Calculated properties

With DFT (PBEsol), we obtain for randomly placed Re atoms on Rh sites in Rh (Fm-3m) (12.0 per 100 lattice sites) a mass density of 13.8 g/cc and a (V − V_perfect)/V_perfect at equal number of lattice sites (uncertainty ≥ 0.5 pp) of 0.8 %.